Calculated properties

Formula & Symmetry & Case & Theory & Remark & Result & expt. \\
\hline
MnAs$_2$F$_{12}$ & P-1, no. 2 & two-dimensional (2D) nanosheet, number of layers: 2 & r2SCAN & - & largest spin moment on one atom 4.446 μB & - \\
TaTi2O6 & P42/mnm & (001) surface, 13.4 Å film & HSEsol & - & largest spin moment on one atom 0.557 μB & - \\
KMnF$_3$ & - & (100) surface slab, approximately 9 Å thick, with Br on the outermost F sites & PBEsol & - & largest spin moment on one atom 4.337 μB & - \\
RuInI$_6$ & C2, no. 5 & two-dimensional (2D) nanosheet, 1 monolayer & PBEsol+SOC & - & largest spin moment on one atom 0.659 μB; largest orbital moment on one atom, in size 0.208 μB & - \\
Gd$_2$CuO$_4$ & I4/mmm, no. 139 & (100) surface, d$_{slab}$ = 3.9 Å & r²SCAN+SOC & - & largest spin moment on one atom 6.726 μB; largest orbital moment on one atom, in size 0.021 μB & - \\
Sr$_2$FeAsO$_6$ & I4/m, no. 87 & - & PBEsol & not the ground state & largest spin moment on one atom 3.833 μB & - \\
Fe & Fm-3m, no. 225 & - & r2SCAN & doubtful & largest spin moment on one atom 2.613 μB & Fe (γ, Fm-3m): ordered moment = 0.7 μB (for Fe, neutron diffraction) \\
VPt$_3$S$_2$Se$_6$ & - & two-dimensional (2D) nanosheet & PBEsol & doubtful: the moment doesn't fit the electron count, so bands are partly filled on this k-mesh & largest spin moment on one atom 0.982 μB & - \\
NaFeGe$_2$O$_6$ pyroxene & - & (110) surface, d$_{slab}$ = 13.1 Å & HISS & not the ground state & largest spin moment on one atom 4.207 μB & - \\
AgNi$_2$AsO$_6$ & R3, no. 146 & - & SOGGA & - & largest spin moment on one atom 1.419 μB & - \\
Cs2AgF5 & P4/mmm & neutral Ag vacancy, 32-atom cell & r²SCAN+D4 & - & largest spin moment on one atom 0.403 μB & - \\
Sr$_3$CaO$_4$ & Pm-3m, no. 221 & N$_\text{O}$ (next to 6 Sr), sublattice concentration 1/16 & r2SCAN & doubtful & largest spin moment on one atom 0.808 μB & - \\
Mg$_2$MnGaN$_4$ & Pmn2$_1$, no. 31 & - & PBEsol & - & largest spin moment on one atom 1.546 μB & - \\
spinel MnO$_2$ & - & (001) surface, d$_{slab}$ = 6.0 Å & HSE06 & not the ground state & largest spin moment on one atom 2.779 μB & - \\
Sc$_7$BCl$_{12}$ & R-3, no. 148 & Ti$_\text{Sc}$ (next to 6 Cl), sublattice concentration 1/14 & r²SCAN+D3(BJ)-ATM & - & largest spin moment on one atom 1.674 μB & - \\
RbAmCO$_5$ & P6$_3$/mmc, no. 194 & - & LDA+U & - & largest spin moment on one atom 3.407 μB & - \\
K$_3$NiO$_2$ & P4$_1$2$_1$2, no. 92 & - & PBEsol & - & largest spin moment on one atom 0.746 μB & - \\
PdNiF6 & R-3 & (11-20) surface, 12.3 Å film & TASK & - & largest spin moment on one atom 1.780 μB & - \\
La$_3$NiAlS$_7$ & P6$_3$, no. 173 & - & vdW-DF2 & not the ground state & largest spin moment on one atom 1.211 μB & - \\
BaIrF$_6$ & R-3m, no. 166 & - & r2SCAN & - & largest spin moment on one atom 0.573 μB & - \\
Cr$_2$InCl$_6$ & P-31m, no. 162 & (11-20) surface, d$_{slab}$ = 12.4 Å & HISS & - & largest spin moment on one atom 3.573 μB & - \\
NiF2 & Cmmm & - & PBEsol & doubtful: it relaxed to a cell whose proportions differ from the given one's by over 8% & largest spin moment on one atom 1.584 μB & NiF2 (rutile, P42/mnm): ordered moment = 2 μB (for Ni) \\
MnAu$_3$ & P6$_3$/mmc, no. 194 & (0001) surface, d$_{slab}$ = 7.0 Å & r2SCAN & not the ground state & largest spin moment on one atom 4.538 μB & - \\
Cs$_2$CrF$_6$ & - & (110) surface slab, ~13 Å thick & r2SCAN & - & largest spin moment on one atom 1.710 μB & - \\